With HISS, we obtain for the (100) surface plane of BaAg<sub>2</sub>GeS<sub>4</sub> (space group No. 23) (10.0 Å thick layer) (remark: doubtful: it includes the strain energy of another functional's geometry) a specific surface energy of 0.35 J m-2.
With DFT-LDA, we obtain for the (110) surface plane of Li<sub>3</sub>NbO<sub>4</sub> (space group No. 31) (8.5 Å thick layer) (remark: doubtful: it includes the strain energy of another functional's geometry) a specific surface energy of 0.68 J m-2.
Calculations on the (110) surface of rubidium potassium phosphide RbK2P (space group Fm-3m) (t_film = 8.4 Å) with HSE06 hybrid DFT yield a specific surface energy of 0.31 J m-2.
With HSE06 hybrid DFT, we obtain for the (110) surface plane of LuPo (space group No. 225) (10.9 Å thick layer) (remark: doubtful: it includes the strain energy of another functional's geometry) a specific surface energy of 0.51 J m-2.
Calculations on the (100) surface of NbNiGe (space group Pnma) (12.5 Å film) with GGA-PBEsol yield a specific surface energy of 2.85 J m-2.
With HSE06 hybrid DFT, we obtain for the (11-20) surface plane of HgAsP (space group No. 160) (8.7 Å thick layer) (remark: doubtful: it includes the strain energy of another functional's geometry) a specific surface energy of 0.48 J m-2.
Calculations on the (110) surface plane of LiZrPtGa (space group No. 216) (4.4 Å thick layer) with HSE12 (remark: doubtful: it includes the strain energy of another functional's geometry) yield a specific surface energy of 1.73 J m-2.
Calculations on the (010) surface plane of ScInZnSe<sub>3</sub> (space group No. 11) (7.7 Å thick layer) with GGA-PBEsol yield a specific surface energy of 0.45 J m-2.
Calculations on the (100) surface of CeNi2P2 (space group I4/mmm) (5.8 Å film) with r2SCAN meta-GGA (remark: doubtful: it includes the strain energy of another functional's geometry) yield a specific surface energy of 1.62 J m-2.
With r2SCAN meta-GGA, we obtain for the (110) surface plane of Sr<sub>3</sub>Cu<sub>2</sub>In<sub>4</sub> (space group No. 12) (17.2 Å thick layer) (remark: doubtful: the cells may differ in a second way, such as a distortion that only some of them made, so their differences needn't come from the stated change) a specific surface energy of 0.68 J m-2.
With GGA-PBEsol, we obtain for the (101) surface plane of Ba<sub>4</sub>CaF<sub>10</sub> (space group No. 87) (10.2 Å thick layer) a specific surface energy of 0.53 J m-2.
Calculations on the (010) surface of LuBiO4 (space group C2/c) (5.5 Å film) with PBEsol+D3(BJ) (remark: doubtful: it includes the strain energy of another functional's geometry) yield a specific surface energy of 1.85 J m-2.
With GGA-PBEsol, we obtain for the (001) surface plane of Fe<sub>5</sub>Ni<sub>6</sub>Ge (space group No. 71) (5.2 Å thick layer) a specific surface energy of 2.85 J m-2.
Calculations on the (100) surface plane of Ti<sub>2</sub>Ni<sub>2</sub>Ga (space group No. 127) (10.0 Å thick layer) with r2SCAN+rVV10 yield a specific surface energy of 2.64 J m-2.
Calculations on the (110) surface plane of MgHgTe<sub>2</sub> (space group No. 122) (6.8 Å thick layer) with r2SCAN+D3(BJ) yield a specific surface energy of 0.38 J m-2.
Calculations on the (110) surface plane of ScAg<sub>8</sub>Zn<sub>2</sub> (space group No. 12) (4.0 Å thick layer) with DFT-LDA (remark: doubtful: it includes the strain energy of another functional's geometry) yield a specific surface energy of 1.64 J m-2.
Calculations on the (010) surface plane of MgZr<sub>3</sub>Pt<sub>2</sub>PdIn<sub>2</sub> (space group No. 38) (19.6 Å thick layer) with r2SCAN meta-GGA yield a specific surface energy of 1.76 J m-2.
With HSE06 hybrid DFT, we obtain for the (11-20) surface plane of InVSe<sub>2</sub> (space group No. 187) (9.8 Å thick layer) (remark: doubtful: it includes the strain energy of another functional's geometry) a specific surface energy of 0.64 J m-2.
Calculations on the (0001) surface plane of TaGe<sub>2</sub> (space group No. 180) (9.0 Å thick layer) with SevenNet-0 (machine-learned potential) yield a specific surface energy of 1.09 J m-2.
Calculations on the (100) surface plane of CaAg<sub>2</sub>Ga (space group No. 62) (11.6 Å thick layer) with HSE06 hybrid DFT (remark: doubtful: it includes the strain energy of another functional's geometry) yield a specific surface energy of 0.89 J m-2.
With GGA-PBEsol, we obtain for the (10-10) surface plane of ScHf<sub>2</sub>N<sub>3</sub> (space group No. 164) (11.0 Å thick layer) a specific surface energy of 3.31 J m-2.
With GGA-PBEsol, we obtain for the (11-20) surface plane of Ni<sub>3</sub>Fe (space group No. 166) (6.2 Å thick layer) a specific surface energy of 2.69 J m-2.
Calculations on the (001) surface plane of RuBiAs (space group No. 14) (9.0 Å thick layer) with GGA-PBEsol yield a specific surface energy of 1.05 J m-2.
Calculations on the (10-11) surface plane of Zr<sub>6</sub>Mn<sub>7</sub> (space group No. 166) (8.4 Å thick layer) with MACE-MPA-0 (machine-learned potential) yield a specific surface energy of 1.88 J m-2.